Simulation summary

Compound & Space group & Case & Method & Remark & Result \\
\hline
an SnS-type monolayer of SnSe & - & at +4% strain along the armchair axis with the other axis held, in a form with no polar shift, on the polar form's lattice & r²SCAN+rVV10 & not checked against measurements & energy referenced to the polar state 182.53 meV per 4-atom cell \\
interstitial H in amorphous In-Ga-Zn-O with an In:Ga:Zn atomic ratio of 1:3:2 & - & 168-atom supercell, sample 2 & DD-PBE0 & a learned potential made the glass; the activation energy is too high, to judge by measurements & long-range diffusion barrier relative to the most stable site, q = +1 1.39 eV \\
clean Cu(111) surface & - & C atom (in C6H6N; bonded to N and 2 C) of the adsorbed product of the step aniline → NHPh* + H* (aniline dissociates at a bond to H), coverage 1.14 × 10¹⁴ cm⁻² & r²SCAN ΔSCF on r²SCAN+rVV10 geometries & not checked against measurements; the product may have lower forms & core-level C 1s binding-energy shift (relative to C bonded to N and 2 C in gaseous aniline, after adding the adsorbate-free surface's work function) -1.12 eV; initial-state part of the C 1s shift (relative to C bonded to N and 2 C in gaseous aniline, after adding the adsorbate-free surface's work function) 1.56 eV; final-state (screening) part of the C 1s shift (relative to C bonded to N and 2 C in gaseous aniline, after adding the adsorbate-free surface's work function) -2.68 eV \\
amorphous Si3N4 with surface densities of 4.3 NH2 and 4.3 NH per nm² & - & reaction N-H* + RuCpEt(CO)2 → N-Ru(C5H5)(CO)2* + C2H6 (RuCpEt(CO)2 = dicarbonyl(cyclopentadienyl)(ethyl)ruthenium), 1.16 nm² surface unit cell & r²SCAN+rVV10 & its edge-sharing tetrahedra may be unusually reactive; one patch of a glass that a learned potential made; the slab has a lower form & Ru–N bond length of the newly formed bond in the product 1.95 Å \\
hydroxylated MgO(111), with 13.1 bridging OH per nm² & - & band of the Mg-O stretch of OH bonded to three Mg (2 modes per cell) at the reacting site after the step O-H* + MoO2Cl2 → O-MoO2Cl* + HCl, 0.9 nm² supercell & PBEsol & the product may have lower forms & mean internuclear distance r of the bonds taking part in the stretch 2.001 Å \\
one Rh atom on a free-standing pristine ZrS2 monolayer with the octahedral 1T structure & - & - & HSE06+rVV10 on r²SCAN+rVV10 geometries & the same calculation in r2SCAN+rVV10 missed its lab check & E_ads at the most favorable site, referenced to the isolated atom, positive for binding 4.22 eV \\
amorphous gallium-zinc oxide (1:1 Ga:Zn) & - & Ga atom (neighbours O at 1.81, 1.86, 1.89, 2.06 and 2.13 Å; nearest metal Ga at 2.78 Å; 2.4 Å from the defect) at interstitial H (charge +1; as a hydroxyl; nearest metals Ga at 2.4 Å, Ga at 2.4 Å, Ga at 2.9 Å, Ga at 3.1 Å and Ga at 3.7 Å) & r2SCAN & such values missed their lab check; a learned potential made the glass & quadrupole interaction constant C_Q of the ⁷¹Ga nucleus 20.7 MHz; ηQ 0.25 \\
gaseous AlCl(OH) & - & name: chloro(hydroxo)aluminium & ωB97M-V//ωB97X-D3(BJ) & - & Al 3s character of the vertically ionized orbital 50 %; Al 3p character of the vertically ionized orbital 19 %; Cl 3p character of the vertically ionized orbital 13 %; O 2p character of the vertically ionized orbital 10 %; vacated-MO fraction outside the free atoms' occupied AO shells (vertical ionization) 7 %; hole-orbital RMS radius (vertical ionisation) 1.8 Å \\
amorphous SiO2 with 4.1 OH/nm² & - & band of the bend of OH bonded to Si (the highest in wavenumber of 3 such; one mode per cell) at the reacting site after the step O-H* + Hf(NEtMe)4 → O-Hf(NEtMe)3* + HNEtMe, 1.5 nm² supercell & r²SCAN+rVV10 & one small patch, and a learned potential made the glass; the product may have lower forms & proportion of the band due to the named motion 75 % \\
Mo(110)-(2×1)-O (θ = 1/2, 3-fold hollow sites) & - & O atom (bonded to C, and to 2 Mo of the surface) of intact adsorbed MeCHO, coverage 0.89 × 10¹⁴ cm⁻² & r²SCAN on r²SCAN+rVV10 geometries & - & Bader charge on O in the ground state -1.09 e; O Bader charge (core-hole state, incl. hole charge) -0.72 e; ΔN_Bader of the adsorbate (core-hole state minus ground state, overestimates charge transfer) 0.68 \\
a single Mo adatom at an A step (with a square microfacet) of Ru(0001) & - & - & transition-state theory on RPBE with PBEsol's prefactor & the same calculation in r2SCAN+rVV10 missed its lab check on barriers; the prefactor is assumed, and may be tenfold off & kex,down per path (T = 25 °C) 1.1e+06 s⁻¹; kex,down per path (T = 100 °C) 2.2e+07 s⁻¹; kex,down per path (T = 250 °C) 6.5e+08 s⁻¹; kex,down per path (T = 400 °C) 4.3e+09 s⁻¹ \\
the gas-phase dissociative electron attachment e⁻ + RuBr2(CO)2 → RuBr(CO)2⁻ + Br & - & - & ωB97M-V//ωB97X-D3(BJ) & not checked against measurements & reaction threshold energy from thermochemistry at 0 K -0.24 eV \\
MgGa2 & #194 & r2SCAN-relaxed structure & LAK + Boltzmann transport with a constant mean free path & the same calculation in r2SCAN missed its lab check & weak-field ordinary Hall coefficient at 295 K with the magnetic field along the a axis -4.96 ×10⁻¹⁰ m³/C; RH (ordinary, B → 0, B ∥ c, T = 295 K, negative if electron-like) -3.37 ×10⁻¹⁰ m³/C; low-field ordinary Hall constant at 295 K, averaged over field directions (positive if hole-like) -4.43 ×10⁻¹⁰ m³/C \\
H-covered GaN(000-1) & - & reaction Mg(C5H5)2(g) + H* → MgC5H5* + C5H6(g) (exchange with a surface group; the molecule's C atom bonds to the surface group's H atom, and the rest of the molecule stays on the surface) at a surface N atom, H on three top atoms in four, 1.05 nm² cell & RPBE//r²SCAN+rVV10 & not checked against measurements; a lower path may exist & activation energy from an intermediate 1.30 eV; transition-state energy relative to the separated reactants 1.80 eV; activation energy of the reverse reaction starting from an intermediate 0.15 eV \\
θ-TaN & P-6m2 & C on N's site & r2SCAN & a doubtful electronic state; not checked against measurements & Ω_rel 1.6 Å3; dE_f/dε for biaxial strain in the (001) plane, tension positive -80 meV/%; ∂E_form/∂ε for [100] uniaxial loading with free lateral relaxation, tensile strain positive -28 meV/% \\
amorphous indium-gallium oxide (1:5 In:Ga) & - & Ga atom (neighbours O at 1.84, 1.88 and 1.88 Å; nearest metal Ga at 2.80 Å; 1.82 Å from the defect) with the most spin in its sphere at an O vacancy (charge +1; the missing O was bonded to 1 In and 2 Ga; nearest metals Ga at 1.8 Å, Ga at 2.0 Å, In at 2.1 Å, Ga at 3.6 Å and Ga at 3.6 Å) & LAK on r²SCAN geometries & not checked against measurements; a learned potential made the glass; the isotropic part lacks core polarization; this form is never the stable one in HSE06 & A_iso(⁶⁹Ga) 1856 MHz; gallium-69 principal hyperfine value of least magnitude 1789 MHz; intermediate-magnitude ⁶⁹Ga A-tensor principal component 1790 MHz; largest-magnitude principal component of the gallium-69 hyperfine interaction 1990 MHz \\
reaction Rh(C2H4)2(acac)(g) + 8 N2O(g) → Rh(s) + 2 C2H4(g) + 5 CO2(g) + 7/2 H2(g) + 8 N2(g) & - & acac: acetylacetonate & RPBE//rev-vdW-DF2 & this method missed its lab check, putting depositions too far uphill & electronic energy of reaction -18.37 eV; reaction Gibbs energy at 200 °C with all gaseous species at partial pressures of 1 bar -25.84 eV; reaction Gibbs energy at 300 °C with all gaseous species at partial pressures of 1 bar -27.16 eV; reaction Gibbs energy at 400 °C with all gaseous species at partial pressures of 1 bar -28.50 eV \\
gaseous MoO(acac) & - & name: (acetylacetonato)oxomolybdenum & ωB97M-V//ωB97X-D3(BJ) & not checked against measurements; a ground state's spin is unsure & vertical IP 6.55 eV; adiabatic ionisation potential (AIP) 6.46 eV \\
bare Ir(111) & - & Cl atom (in Cl3OW; bonded to W) of reacted WOCl4 (split into Cl3OW (on Ir) and Cl (on Ir)), coverage 0.98 per nm² & PBEsol ΔSCF on r²SCAN+rVV10 geometries & not checked against measurements; other products may be lower; a charge-transfer final state, so the main line may lie higher & Cl 2p3/2 XPS chemical shift referenced to Cl bonded to W in the free WOCl4 molecule after addition of the adsorbate-free surface's work function -1.90 eV \\
the reaction Al(CH3)F* → Al(CH3)* + F* on Al/Rh-terminated RhAl(110) & - & - & rev-vdW-DF2 & this method puts whole depositions too far uphill & ΔE of reaction with adsorbates at infinite separation 0.69 eV \\
nickel monoaluminide & #221 & [1-10] step on the (110) surface, stepped (4 4 -1) surface, terraces 11.4 Å across, non-reconstructed one-layer step, edge termination of second-lowest PBEsol formation energy with chemical potentials halfway between their limits, most undercoordinated atom Ni (7 neighbors), depleted in Al by 0.5 atoms per repeat length relative to bulk and terraces & PBEsol & the same calculation in r2SCAN+rVV10 missed its lab check & E_step per period (μ halfway between the pure-element limits) 897 meV; step energy per unit length at chemical potentials midway between the pure-element limits 221.5 meV/Å; formation energy per step period at the chemical potential of elemental nickel 557 meV; formation energy per step period at the chemical potential of elemental aluminum 1237 meV \\
HfZrO4 & Pc & Y on Hf's site, net spin 2 μB at charge +1 and 1 μB at charge 0, in a metastable form at charge 0 & DD-r²SCAN & the same atoms are lower as another defect; the host itself traps this carrier about as well & (+1/0) donor level above the valence band 0.89 eV; (+1/0) donor level below the conduction band 5.44 eV \\
am-InGaZnO4 & - & O atom (bonded to 1 In and 2 Ga; 3.00 Å from the defect) at an O vacancy holding one H (charge +1; as H on metal; the missing O was bonded to 2 Ga and 1 Zn; nearest metals Ga at 1.9 Å, Zn at 2.4 Å, Ga at 2.9 Å, Ga at 3.0 Å and In at 3.5 Å) & HSE06 on r²SCAN geometries & such values missed their lab check; a learned potential made the glass & ¹⁷O NMR quadrupolar coupling parameter C_Q 3.66 MHz \\
HCOOH adsorbed on TiN(111) with O occupying all sites of the next N layer & - & non-dissociative adsorption, θ = 1.08 nm⁻² & r²SCAN+rVV10 & an idealized termination; at best metastable, as a reacted form is lower in r2SCAN+rVV10; a bond of the surface opens & deformation energy of the substrate 1.48 eV; E(adsorbate in adsorbed geometry) − E(relaxed free adsorbate) 0.24 eV; adsorbate-surface interaction energy relative to the deformed fragments -2.41 eV; E_ads,nl (nonlocal dispersion part of the adsorption energy) -0.10 eV; adsorption-induced change in zero-point energy 0.04 eV; harmonic wavenumber of the highest-frequency adsorbate mode 3121 cm^-1 \\
formation of the V(O)H2⁺/H⁻ ion pair (cation rearranged) in electron collisions with free V(O)H3 molecules & - & - & r²SCAN-D4//ωB97X-D3(BJ) & not checked against measurements & reaction threshold energy from thermochemistry at 0 K 9.26 eV \\
amorphous indium-zinc oxide (5:1 In:Zn) & - & O atom (bonded to 3 In; to 4 In without the defect; 2.99 Å from the defect) at interstitial H (charge +1; as a hydroxyl; nearest metals In at 2.5 Å, In at 2.7 Å, In at 2.8 Å, In at 2.8 Å and In at 2.9 Å) & r2SCAN & not checked against measurements; a learned potential made the glass; without the cell's charged background, about 0.2 eV higher per unit of positive charge; with the core hole its sign may differ & O 1s binding energy shift in the initial-state approximation, relative to the O mean in the pristine film -0.39 eV; initial-state ΔBE(O 1s) vs. the same atom without the defect -0.45 eV \\
Ta4N3 & I4/mmm & Al on N's site, an ordered alloy, the lowest of the inequivalent sites & r2SCAN & not checked against measurements & dissolution energy of Al with bulk Al and N2 as reference states 7.73 eV \\
H2S on H-terminated 4H-SiC(000-1), all top-layer C dangling bonds capped by H & - & non-dissociative adsorption, θ = 1.02 nm⁻² & CCSD(T)-corrected RPA+rSE//r²SCAN+rVV10 & not checked against measurements & adsorbate binding energy Eb (more negative = stronger binding) -0.14 eV \\
Si-terminated TaSi2(10-12) with one Ta atom 4.2 Å below the surface replaced by In & - & - & rev-vdW-DF2 & - & height h of In above the top atoms of the bare surface -4.04 Å; off-site relaxation distance of indium 0.12 Å; nearest In–Si separation 2.73 Å; nearest In–Ta separation 3.07 Å; Bader effective charge of In 0.39 e; maximum host-atom displacement Δr_max 0.29 Å \\
wurtzite GaN with 20.8% B on the cation sublattice & - & zero stress, one Ga38B10N48 special quasirandom structure (SQS) & r²SCAN+rVV10 & not checked against measurements & √(C33^D/ρ) 8.40 km/s \\
N on the O site near the a-SiO2/a-InGaZnO4 heterointerface (interface model 2) & - & depth in a-InGaZnO4 = 6.4 Å, relative to interface 1 & r2SCAN & one site in one model; a metastable level in HSE06; the glass itself may hold the carrier; includes a wider rearrangement of the stack; an unsure charge correction; the same calculation in HSE06 missed its lab check & +4/+3 trap level above the valence band edge of amorphous InGaZnO4 1.33 eV; +3/+2 trap level above the valence band edge of amorphous InGaZnO4 0.79 eV \\
B(ads) on the Al-terminated (100) face of RuAl & - & boron coverage of 1.4 nm⁻², most stable position & BEEF-vdW on rescaled rev-vdW-DF2 geometries & the same calculation in rev-vdW-DF2 missed its lab check on pure metals & adsorption energy of B relative to gas-phase BH3 − 3/2 H2 (negative = exothermic) 0.74 eV \\